Calculated properties

According to rev-vdW-DF2, Ir(cod)Cp adsorbed on Ir(211) precovered with 7.7 O per nm² (1.82 nm² cell, cod: 1,5-cyclooctadiene) has a shortest bond from adsorbate C to surface Ir of 2.26 Å, a longest Ir-C bond length within the adsorbate of 2.40 Å and a longest C-C bond length within the adsorbate of 1.54 Å.